DFT results

Crystal & Symmetry & Theory & Unscreened Drude plasma frequency ħω_p [eV] & Minimum Drude plasma frequency over polarization directions [eV] & Energy of the lowest-lying plasmon [eV] & Plasmonic quality factor −ε$_{1}$/ε$_{2}$ at 633 nm & Solar absorptance α$_{s}$ (opaque) [%] & VLT (10 nm film) [%] \\
\hline
CuAs & P6$_{3}$/mmc & DFT-r2SCAN & 7.64 & 7.41 & 17.69 & 1.4 & 18 & 22 \\